Calculated properties

MACE-MPA-0 (machine-learned potential) gives OsNi6Cu (P4/mmm) a min. optical phonon freq. at Γ (imag. as negative) of 117.5 1/cm.
DFT (PBEsol) predicts that La3Si2 (P4/mbm, No. 127) has a formation energy of -0.65 eV/atom.
r2SCAN meta-GGA gives CuAg2In2 (P-3m1, No. 164) a D(E) averaged from about 0.2 eV below to about 0.2 eV above E_F of 0.232 states/eV per atom.
DFT (PBEsol) gives CsLiFeS2 (Cmme, No. 67) (spins parallel) a volume per atom of 22.2 Å³ per atom.